DFT results

Compound & Space group & System & Functional & Remark & Result \\
\hline
4H-silicon carbide & P6₃mc, hexagonal & Au_Si center, 4H polytype, charge +1, spin 1, on the hexagonal site of Si, about Cs symmetry, nucleus: Au with 4 C at 2.09 to 2.14 Å, part of the defect, 2.14 Å from the atom with the most spin & HSE06 & the ground state is unsure & ∫(ρ↑ − ρ↓) dV over the atom's Voronoi cell 0.377 electrons; local s-channel spin population (PAW-sphere projection) -0.015 electrons; site-projected net spin of p character (PAW sphere) 0.177 electrons; N_d↑ − N_d↓ in the atom's PAW sphere 0.194 electrons \\
monoclinic hafnium oxide & - & Os_Hf center, charge -1, spin 1/2, about C1 symmetry, nucleus: Os with 6 O at 2.01 to 2.21 Å, part of the defect and with the most spin & DD-PBE0 on HSE06 geometries & - & ∫(ρ↑ − ρ↓) dV over the atom's Voronoi cell 0.815 electrons \\